Calculated properties

ordered K0.5Na0.5F (space group I41/amd)
functional: HSE06
formation enthalpy: -2.75 eV/atom

Be2AlB2 (space group I4/mmm)
functional: r2SCAN
B0: 164 GPa

LiRhS2 (space group R-3m)
functional: r2SCAN
crystal density: 4.54 g/cm^3
decomposition energy ΔEd (compound minus competing phases): 47 meV per atom
E_coh: 4.16 eV/atom

Be2Al2O5 (space group C2/c)
functional: r2SCAN
net spin moment: 0.00 μ_B/atom

HgCl (space group P21/c), start: r²SCAN
functional: G0W0@r2SCAN
min. Eg^dir (G0W0, r2SCAN start): 4.30 eV
ΔEg (direct minus fundamental, G0W0 from r²SCAN): 0.09 eV

LuCuOSe (space group P4/nmm)
functional: HSE06
atomic volume: 16.0 Å³/atom

LiGe (space group I41/a)
functional: PBE
formation enthalpy: -0.29 eV/atom

AgCuF3 (space group Pnma)
functional: r2SCAN
atomic volume: 12.5 Å³/atom

K2CuSb (space group Cmcm)
functional: PBE
formation enthalpy: -0.32 eV/atom

Hf6CoIn (space group P4/mmm)
functional: r2SCAN
net spin moment: 0.14 μ_B/atom

Rb2MgHfS4 (space group C2)
functional: HSEsol
formation enthalpy: -1.53 eV/atom

K2CuO2 (space group Ibam)
functional: r2SCAN
formation enthalpy: -1.07 eV/atom

NaErO2 (space group C2/c)
functional: HSE06
remark: 4f levels left out
calculated energy gap: 6.03 eV

IrXeF7 (space group P1)
functional: r2SCAN+D4
crystal density: 4.92 g/cm^3
decomposition energy ΔEd (compound minus competing phases): 83 meV per atom

Ti7N3 (space group R-3m)
functional: r2SCAN
atomic volume: 12.9 Å³/atom

rock-salt LaAs (space group Fm-3m)
functional: r2SCAN
decomposition energy ΔEd (compound minus competing phases): -270 meV per atom